First-principles data

crystal & symmetry & system & method & remark & result \\
\hline
the reaction HCHO* → CH2* + O* on Mo(110) precovered with 2.9 (CH3)3CN per nm² & - & 1.75 nm² cell & rev-vdW-DF2 & - & C-O bond length in the transition state (breaking bond) 1.89 Å; TS imaginary mode frequency with a frozen slab (absolute value) 503 1/cm; net Bader charge of the adsorbate at the transition state -1.29 e; ZPE(TS) − ZPE(reactant state) -0.06 eV \\
Ru(CO)$_4$* → Ru(CO)$_3$* + CO* step on Al-terminated RuAl(100) already holding 1.9 CH$_3$CH(CH$_2$)CH$_3$* per nm² & - & slab area 1.07 × 10⁻¹⁴ cm² per cell & optB88-vdW//rev-vdW-DF2 & the same calculation in rev-vdW-DF2 missed its lab check on clean surfaces' barriers; an adsorbed state may be short-lived; it may split as it lands; the top lies below the separated reactants or products & activation energy from the adsorbed reactant -0.01 eV \\
O-precovered Ru(0001) (0.25 ML, hcp sites, 2×2) & - & O atom (bonded to W, and to Ru of the surface) of intact adsorbed WOCl4, 0.99 nm⁻² coverage & r2SCAN on r2SCAN+rVV10 geometries & at best metastable, as a reacted form is lower & O Bader charge (ground state) -0.89 e; Bader charge on core-ionised O, counting the hole's positive charge -0.64 e; core-hole-induced increase in the adsorbate's Bader electron count (overestimates CT) 0.80 \\
bare Pt(111) & - & reaction NMe2* → MeN=CH2* + H* (ligand's decomposition on a metal; following HNMe2 → NMe2* + H), 1.07 nm² cell & r2SCAN+rVV10 & its electronic state is in doubt & d(C–H) at the TS (bond cleaved) 1.42 Å; lower bound on ν$_{imag}$ at the transition state 687 1/cm \\
Al$_2$Lu & Fd$\bar{3}$m & N–vacancy complex ($\mathrm{N_{i}}$–$\mathrm{v_{Lu}}$) & PBEsol + defect scattering theory & not checked against measurements & residual resistivity per atomic percent in the dilute limit 48.4 μΩ cm per at.% \\
GaAs & - & B–Mg complex ($\mathrm{B_{Ga}}$–$\mathrm{Mg_{Ga}}$), charge -1, atom: As with 1 B at 2.13 Å, 2 Ga at 2.46 Å and 1 Mg at 2.56 Å, 2.1 Å from the defect & PBEsol ΔSCF on r2SCAN geometries & such values missed their lab check; one k-point can split like atoms by about 0.3 eV & As 3d core-electron binding energy shift (ΔCEBE) relative to the pristine lattice -0.40 eV \\
cubic Sc$_2$O$_3$ & - & Si substitutional on O & G0W0@r2SCAN + r2SCAN relaxation energies & the host's gap may be too narrow; not converged with the cell's size; not checked against measurements & (3+/0) transition level above the valence band 3.97 eV \\
Cl-doped wurtzite CdSe (P6₃mc) with Cl on 2.78% of the Se sites (4.9×10²⁰ cm⁻³) & - & periodic impurity array (q = 0), undoped r2SCAN+rVV10 latt. params., w/o SOC & TASK on r2SCAN geometries & the same calculation in HSE06 missed its lab check & Burstein–Moss shift ΔE$_{BM}$ (undoped host, rigid bands, same electron concentration) 1.101 eV; optical effective mass of the undoped host in the rigid-band approximation at the same electron concentration 0.341 m_e; unscreened plasma energy of the undoped host in the rigid-band approximation at the same electron concentration 1.41 eV \\